formula & space group & system & functional & remark & result \\
\hline
single gas-phase pair of neutral Zn and In atoms & - & interaction energy as a fraction of the bare internuclear repulsion, lowest state identified & scalar-relativistic r²SCAN & not checked against measurements & screening function Φ(R = 2.2 Å) 4.55e-05; screening function Φ(R = 2.4 Å) -1.88e-05; screening function Φ(R = 2.6 Å) -4.7e-05 \\
amorphous InGaZnO4 (cooled at 270 K/ps) & - & O atom (bonded to 1 In and 3 Zn; 3.84 Å from the defect) at interstitial H (charge +1; as a hydroxyl; nearest metals Zn at 2.5 Å, Ga at 2.6 Å, In at 2.6 Å, Zn at 2.9 Å and In at 3.1 Å) & r²SCAN & not checked against measurements; a learned potential made the glass; without the cell's charged background, about 0.2 eV higher per unit of positive charge; with the core hole its sign may differ & initial-state O 1s core-level shift (CLS) from the mean O binding energy in the defect-free film -0.51 eV; initial-state oxygen 1s core-electron binding energy minus that of the same atom without the defect -0.03 eV \\
WCl$_{5}$/Ge(100)-p(2×2), clean surface with buckled dimers & - & molecular adsorbate, areal density 0.78 nm⁻² & r²SCAN+rVV10 & the gap nearly closes, so it's sensitive to the cell and method & total Bader charge summed over the adsorbate atoms, net of nuclear charge -0.71 e; change in vacuum level on adsorption 0.51 eV; adsorbate spin magnetic moment from Hirshfeld partitioning (absolute value) 1.33 Bohr magnetons \\
anatase TiO$_{2}$ co-doped with 1 Er and 1 Ta on Ti sites per 8 formula units & - & lowest-energy config. found, stress = 0, SG P1, ideal anatase axes, a ≤ b, single domain, const. strain, T = 0 K & r²SCAN+rVV10 with its own Born charges and ε∞ & this method missed its lab check; the cell is polar, so this may be a frozen ferroelectric's response & a-axis static dielectric constant 52.3; static κ along the b axis 67.6; static dielectric tensor component ε$_{cc}$ 22.2 \\
surface reaction CHOH_ads → CH_ads + OH_ads over Ru(0001) & - & - & RPBE//rev-vdW-DF2 & - & activation barrier relative to the adsorbed reactant 0.34 eV \\
solid Ru(C5H4Br)(C5H5) (C5H4Br has SMILES Brc1ccc[cH-]1) & - & molecular solid, space group: P21/m, formula units per primitive cell: 2 & rev-vdW-DF2 & this method missed its lab check on differences between like compounds & zero-point energy change on sublimation -2.7 kJ mol⁻¹ \\
Al & Fm-3m & (3 -1 1) surface, unreconstructed, vicinal to (100) & PBEsol & not checked against measurements & surface energy 1.1 J/m² \\
amorphous In-Ga-Zn oxide (In:Ga:Zn = 4:2:3) & - & Zn atom (bonded to 4 O at 1.89 to 2.07 Å), defect-free, quenched sample 2 & r²SCAN with semicore states & such values missed their lab check; a learned potential made the glass & ⁶⁷Zn quadrupole coupling C_Q (eQV_zz/h) 25.7 MHz \\
the gas-phase reaction AlH(CH3)2 → AlH(CH3) + CH3 & - & - & a collision-limit estimate on PBE0-D3(BJ) with Lindemann falloff & not checked against measurements & upper-limit log10 k (k in s⁻¹) at 300 °C with 100 Pa of N$_{2}$ as bath gas -12.3 \\
Si-terminated fluorite CoSi2(100) with one adsorbed O atom per cell & - & 113 Å² surface cell & r²SCAN + Boltzmann transport & this method missed its lab check on pure metals; the bare face reconstructs in this cell & diffusivity of surface scattering, 1 - p (0 if perfectly specular) 0.639; resistivity increase due to surface scattering times film thickness, per surface, for thick films 10.47 μΩ cm nm; σ$_{diff}$ per defect 0.7 Å²; defect-induced increase in the resistivity-thickness product, scaled to a defect density of 1 nm⁻² 0.12 μΩ cm nm \\
monoclinic HfO$_{2}$ & No. 14 & Os substitutional on Hf, spin magnetic moments of 0 and 1 μB in charge states -2 and -3, respectively & DD-r²SCAN & a lower electronic state was found; one charge is never the lowest (negative U); from an extrapolated curve; such values missed their lab check & E(q = -3, R$_{eq}$ of q = -2) − E(q = -3, R$_{eq}$ of q = -3) 2.99 eV \\
diamond cubic Si & Fd-3m & S on Si's site next to a vacancy of Si, charge -1, spin 1/2, about Cs symmetry & DD-PBE0 on HSE06 geometries & sensitive to the k-mesh & total sulfur spin population 0.01 electrons; total silicon spin population 0.99 electrons \\
formation of neutral [MgCl(OH)(H$_{2}$O)$_{4}$] and H⁺ from the [MgCl(H$_{2}$O)$_{5}$]⁺ cation in water & - & - & PBE0-D3(BJ)/SMD//B3LYP-D4 with 12 explicit outer waters & the same calculation in ωB97M-V/SMD missed its lab check; the method's mean absolute error on like measurements is 2.2 log units & pKa value at 25 °C 8.7 \\
Ni_Ta in TaSi$_{2}$(10$\bar{1}$2) (Si-terminated, site depth 0.8 Å) & - & - & RPBE on rescaled rev-vdW-DF2 geometries & the same calculation in rev-vdW-DF2 missed its lab check on pure metals & substitution energy relative to bulk Ta and ferromagnetic bulk Ni 0.74 eV; solute segregation energy (zero at the corresponding site 4.2 Å deep, negative where this site is more stable) -1.52 eV \\
the reaction Mo(NH)(PF3)3* → Mo(PF3)3* + NH* on Mo/N-terminated β-Mo2N(001) & - & - & optB88-vdW//rev-vdW-DF2 & this method puts whole depositions too far uphill & reaction energy with each species adsorbed separately 0.03 eV \\
Ta$_{3}$Be$_{2}$ & No. 127 & single-crystalline, (100) top surface, in-plane current with I ⟂ [001], specularity parameter p = 0 at all surfaces & r²SCAN + a Boltzmann size-effect model & not checked against measurements; its bulk resistivity comes from a calculation that missed its lab check; the phonons aren't converged & line resistivity at 295 K (5 nm CD, aspect ratio 1) 65.0 μΩ·cm; line resistivity at 295 K (10 nm CD, aspect ratio 1) 51.0 μΩ·cm; line resistivity at 295 K (20 nm CD, aspect ratio 1) 44.3 μΩ·cm \\
gaseous CFI3 & - & name: fluorotriiodomethane & CCSD(T)//ωB97X-D3(BJ) & not checked against measurements & adiabatic ionization potential with rearrangement of the cation 9.20 eV; vertical EA 1.17 eV; EA_adiab 1.95 eV; negative-ion vertical detachment energy 2.21 eV \\
α-cristobalite SiO$_{2}$(101) with 4.9 ≡Si-OH per nm² (one OH per surface Si bearing it) & - & etch step (*O)2SiF2 + CF2(g) → (*O)SiF2-CF2-*O (CF2 inserting into the Si-O back bond; once the site has reacted with 1 HF), simulation cell with a 1.63 nm² cross-section parallel to the surface & HSE06-D3(BJ)//r²SCAN+rVV10 & r2SCAN+rVV10 missed its lab check on barriers & activation energy from the adsorbed state 0.65 eV; transition-state energy relative to the separated reactants 0.27 eV; E$_{a}$,rev 1.24 eV \\
the gas-phase reaction MoO2I2 → MoOI2 + O & - & - & PBE0-D3(BJ) & - & d(Mo-O) to the leaving ligand in the reactant 1.662 Å; total Wiberg-Mayer bond order to the leaving ligand 1.87; k$_{rel}$ (relaxed force constant) of the bond undergoing dissociation 859 N/m; QTAIM charge of the leaving ligand in the reactant -0.76 e; vertical electronic dissociation energy (unrelaxed fragments) 608 kJ mol⁻¹ \\
Au on Se's site in free-standing monolayer 1T-PtSe2 & - & - & HSE06 & such sites, shapes and spins missed their lab check & net spin magnetic moment (q = +1) 0.0 Bohr magnetons; nearest-neighbor Au–Pt distance in charge state +1 2.64 Å; Bader charge on Au (q = +1) 0.02 e; net spin magnetic moment (q = 0) 1 Bohr magnetons; nearest-neighbor Au–Pt distance in charge state 0 2.63 Å; Bader charge on Au (q = 0) 0.01 e \\
clean Mo(110) surface after uptake of 10.7 N atoms/nm² & - & removal of one surface atom as Mo(g), simulation cell with a 0.84 nm² cross-section parallel to the surface & RPBE//r²SCAN+rVV10 & not checked against measurements; a rebuilt layer, which a real surface needn't reach; an upper bound & minimum removal energy over the sites sampled, any ligands coming from the surface 5.63 eV \\
the gas-phase ion-pair formation e⁻ + SnH2(OH)2 → SnH2(OH)⁺ + OH⁻ + e⁻ & - & - & PBE0-D3(BJ)//ωB97X-D3(BJ) & not checked against measurements & E$_{th}$ (thermochemical, 0 K) 9.71 eV \\
rutile SnO$_{2}$ & - & Zn interstitial defect & r²SCAN & - & Bader charge of the Zn atom in charge state +2 1.29 e \\
Er-substituted wurtzite AlN (50% cation-site substitution) & - & stress-free, Al$_{24}$Er$_{24}$N$_{48}$ SQS supercell, one configuration & r²SCAN & the same calculation in r2SCAN+rVV10 missed its lab check & electronic dielectric constant in the basal plane 5.40; ε$_{∞}$ parallel to c 5.58 \\